Q: What does HSE06 give for an interfacial O-vacancy–NH complex at the amorphous Al<sub>2</sub>O<sub>3</sub>/β-Ga<sub>2</sub>O<sub>3</sub>(-201) interface (1.1 Å into the amorphous Al2O3 from interface 1) (remark: one site in one model; shallow levels aren't counted; the passivant doesn't stay bonded at the defect; includes a wider rearrangement of the stack; a more oxidized form may be more stable; a charge that is stable in HSE06 wasn't tried in r2SCAN)?
A: The stable charge state q for E<sub>F</sub> at valence-band maximum of β-Ga<sub>2</sub>O<sub>3</sub> is 6 e and the most stable charge state q with Fermi level at the conduction-band minimum of β-Ga<sub>2</sub>O<sub>3</sub> is 0.00 e.